Compound, System, Method, Remark, Distance from the attacked B to the leaving O [Å], Distance from the attacked B to the molecule's F [Å], Distance from the molecule's F to the transferred H [Å], Distance from the leaving O to the transferred H [Å]
borophosphosilicate glass with a 3:2:14 molar ratio of boron to phosphorus to silicon (model composition Si28B6P4O75), "reaction B-O + HF → B-F + H-O of one molecule with one B-O bond, precursor complex for attack on B bonded to 3 O at one representative 1.35 Å bond, leaving O bonded to 1 B and 1 Si, 142° bond angle at that O", r2SCAN+rVV10, the glass is a bond-switching model, 1.36, 4.22, 0.95, 2.78
"amorphous Si30B8O72 (borosilicate glass, 4 B : 15 Si)", "reaction B-O + HF → B-F + H-O of one molecule with one B-O bond, product of attack on B bonded to 3 O at one representative 1.36 Å bond, leaving O bonded to 1 B and 1 Si, 143° bond angle at that O", r2SCAN+rVV10, the glass is a bond-switching model, 2.18, 1.36, 2.56, 0.97